Computed values

With r²SCAN+rVV10, we obtain for CaSnP<sub>2</sub> in I-42d a ΔE (α-NaFeO<sub>2</sub> type − this phase) of 7 meV atom⁻¹.

With r²SCAN+rVV10, we obtain for LiGaO<sub>2</sub> in I-42d a ΔE (α-NaFeO<sub>2</sub> type − this phase) of 2 meV atom⁻¹.